[PBEsol ΔSCF on r2SCAN+rVV10 geometries] Si(100)-(2×1) with the dangling bond of every dimer atom saturated by one H, C atom (in C7H10Ru; bonded to H, 2 C and Ru; one of 4 alike) of the adsorbed product of the step Si-H* + Ru(EtCp)(dmpd) → Si-Ru(EtCp)* + Hdmpd (dmpd = 2,4-dimethylpentadienyl), 0.85 nm⁻² coverage (remark: its lab check passed, but had no case like this; the product may have lower forms): carbon 1s ionisation energy referred to the adsorbate-free surface's vacuum level after calibration against a single measured line = 289.71 eV
[r²SCAN] Rh in Fm-3m (remark: not checked against measurements): bulk Sharvin conductance per unit area in the [110] direction at 300 K = 2.31 ×10¹⁵ S/m²
[PBE0-D3(BJ)] gas-phase reaction TiCl3(NH2) → TiCl2(NH2) + Cl: Ti-Cl bond distance to the departing ligand in the reactant complex = 2.193 Å, total Wiberg-Mayer bond index to the leaving ligand = 0.97, relaxed force constant of the dissociating bond = 244 N/m, Q_Bader(L), L = leaving ligand, reactant geometry = -0.57 e, electronic dissociation energy to unrelaxed fragments = 424 kJ/mol
[RPBE ΔSCF on r2SCAN+rVV10 geometries] Ru(0001) with 1 ML of H in fcc sites, Si atom (in C6H19N2Si, which has no bond to the surface; bonded to 2 N and 2 C) of reacted SiMe2(NMe2)2 (turned into C6H19N2Si (with H from the slab, with no bond to the surface)), 0.99 nm⁻² coverage (remark: its lab check passed, but had no case like this; other products may be lower; the hole is probably overscreened in this small cell; a charge-transfer final state, so the main line may lie higher): binding energy Eb of the silicon 2p3/2 level with respect to the Fermi energy after calibration to one experimental line = 102.92 eV
[unimolecular rate theory on r2SCAN-D4//PBE0-D3(BJ)] gaseous Ti(CH3)Cl3, partial pressure 10 Pa in 100 Pa of N2 (remark: the same calculation in ωB97M-V missed its lab check on main-group rates): decadic logarithm of the maximum total rate coefficient for single-step unimolecular decomposition in s⁻¹ at 100 °C = -13.6, decadic logarithm of the maximum total rate coefficient for single-step unimolecular decomposition in s⁻¹ at 200 °C = -7.2, decadic logarithm of the maximum total rate coefficient for single-step unimolecular decomposition in s⁻¹ at 300 °C = -3.2, decadic logarithm of the maximum total rate coefficient for single-step unimolecular decomposition in s⁻¹ at 400 °C = -0.7, lower-limit temperature for total one-step unimolecular decomposition at 0.01 s⁻¹ = 345 °C
[optB88-vdW//rev-vdW-DF2] dissociation of adsorbed Al(CH3)ClI into Al(CH3)Cl* and I* on Al-terminated Al3Ta(110) (remark: this method puts whole depositions too far uphill): reaction energy with each species adsorbed separately = 0.30 eV
[ωB97M-V/C-PCM//B3LYP-D4] H3O⁺-assisted aqueous reaction of HF with the low-k SiOCH model cluster Si(CH3)(OH)2-OH that breaks the Si–O bond, explicit solvation by 3 extra waters, 1 molar etchant in preassociated form, associative channel (remark: this method missed its lab check): ΔG‡(25 °C, largest rise from reactants or any earlier minimum) = 68.6 kJ/mol, log10 of the pseudo-first-order Eyring rate constant per bond in s⁻¹ at 25 °C and 1 mol/L preassociated etchant = 0.8
[r2SCAN+rVV10//rev-vdW-DF2] loss of one Cl atom from adsorbed Hf(NH2)Cl3 to the Hf/N-terminated HfN(100) surface, leaving Hf(NH2)Cl2* and Cl* (remark: this method puts whole depositions too far uphill; the program warned about an electronic state): reaction energy with each species adsorbed separately = 0.71 eV
[GGA-PBEsol] rutile cell of 8 TiO2 formula units with 2 Ti replaced with Al and 1 O atom removed, lowest arrangement found, (101) film strained 50% of the way to the lattice of RuO2, space group P1, the ideal rutile cell's axes, single domain at 0 K and fixed strain (remark: the same calculation in r2SCAN+rVV10 missed its lab check; undoped rutile TiO2 comes out much too soft): minimum principal static relative permittivity = 29.0, second-largest principal static dielectric constant = 29.7, static relative permittivity εr (maximum principal value) = 77.5
[r2SCAN+rVV10] SiH2Cl2 adsorbed on 4H-SiC(0001), with one H on each top Si atom, coverage 1.02 per nm², intact (remark: not checked against measurements): adsorption energy E_ads (negative = exothermic) = -0.24 eV
[r²SCAN] non-crystalline In–Ga–Zn oxide with [In]:[Ga]:[Zn] = 1:2:1, In atom (bonded to 5 O; 3.02 Å from the defect) at interstitial H (charge -1; as H on metal; nearest metals Ga at 1.7 Å, In at 2.1 Å, In at 2.4 Å, Zn at 2.8 Å and In at 3.0 Å) (remark: not checked against measurements; a learned potential made the glass; usually not the lowest form at this charge; includes a lasting rearrangement of the glass; without the cell's charged background, about 0.2 eV higher per unit of positive charge; with the core hole its sign may differ): initial-state indium 1s core-electron binding energy minus its mean value in the film without defects = 0.21 eV, In 1s binding energy shift without final-state effects, relative to the same atom in the absence of the defect = -0.08 eV
[PBE0-D3(BJ)] gas-phase reaction GeCl3(OtBu) → GeCl3(OH) + Me2C=CH2 (remark: not checked against measurements): HTS − H_reactants at 298 K, single step = 190.0 kJ/mol, one-step entropy change on activation at 298 K and 1 bar = 18 J/(mol K)
[HSE06 on r2SCAN geometries] low-density non-crystalline InGaZnO4 (mass density 5.53 g/cm³), O atom (bonded to 1 In, 1 Ga and 1 Zn; to 1 In, 1 Ga and 2 Zn without the defect; 2.84 Å from the defect) at an O vacancy holding one H (charge +1; as H on metal; the missing O was bonded to 2 In and 1 Ga; nearest metals In at 2.0 Å, In at 2.2 Å, Ga at 2.9 Å, Ga at 3.1 Å and Zn at 3.2 Å) (remark: such values missed their lab check; a learned potential made the glass): ¹⁷O quadrupole coupling constant (C_Q) = 4.92 MHz
[r2SCAN + transition-state theory with a kT/h prefactor] SiO2 on Si0.75Ge0.25(001) pseudomorphic to Si, Si dangling bond (backed by two Si and one Ge, a model of the Pb1 centre) near the interface, 1.0 Å into the Si0.75Ge0.25 from interface 1, total charge 0, reaction: Si-H + H2O → Si-OH + H2 (remark: one path at one site in one model; the products have a lower arrangement; not checked against measurements): log10 k_−1 (k_−1 in s⁻¹, reverse step, ZPE-corrected) at 125 °C = -5.4, log10 k_−1 (k_−1 in s⁻¹, reverse step, ZPE-corrected) at 400 °C = 2.3
[ωB97M-V/SMD//B3LYP-D4] first activated complex in the rupture of the Si-O bond of the SiO2 model cluster Si(OH)2F-OSi(OH)3 by H2O in aqueous medium, 3 further explicit waters, in pure water, associative path; at this point: Si-O forms: Wiberg bond order between the central Si and the leaving O = 0.71, IAO charge on the central Si atom = 1.96 e, IAO-derived partial atomic charge on the O being displaced = -1.02 e, Wiberg bond index of the forming Si–O bond = 0.22
[RPBE] Co atom at a Σ9 [1-10] asymmetric tilt boundary with (111)/(-1-15) boundary planes in fcc Cu, 1 solute atom per 1.00 nm² (remark: the same calculation in r2SCAN missed its lab check): min E_seg vs. substitutional solute in bulk Cu (E_seg < 0: segregation favored) = 0.03 eV